Computed values

PET-OMAD-S+D3(BJ) (machine-learned potential) run on Ga3TeSeS (No. 8) finished: average volume per atom = 23.9 Å^3/atom
DFT-r2SCAN run on CaYPt2 (P4/mmm) finished: formation enthalpy = -1.16 eV per atom